Simulation summary

r2SCAN+rVV10 and r2SCAN predicts that α-BeCl2 (Ibam) has a strongest infrared line of 490 cm-1, a strongest infrared line's intensity of 624 km/mol, a total infrared intensity of 1079 km/mol and a highest polar longitudinal frequency of 653 cm-1.
r2SCAN gives ZrMo2O8 (C2/c) a mean on site force constant (Zr) of 305 N/m, a mean on site force constant (Mo) of 826 N/m and a mean on site force constant (O) of 264 N/m.
HSE06+SOC gives n-type carriers in ZrCuSiAs-type LaZnAsO (P4/nmm) a highest power factor over relaxation time (300 K) of 2.8 ×10¹⁰ W/(m K² s), a highest power factor over relaxation time (600 K) of 10 ×10¹⁰ W/(m K² s) and a highest power factor over relaxation time (900 K) of 24 ×10¹⁰ W/(m K² s).
r2SCAN+SOC predicts that n-type carriers in AgMg2AlTe4 (I-42m) has a Seebeck coefficient at 600 K (doping 1e+18 per cm³) of -376 μV/K, a Seebeck coefficient at 600 K (doping 1e+19 per cm³) of -195 μV/K, a Seebeck coefficient at 600 K (doping 1e+20 per cm³) of -120 μV/K and a Seebeck coefficient at 600 K (doping 1e+21 per cm³) of -92 μV/K.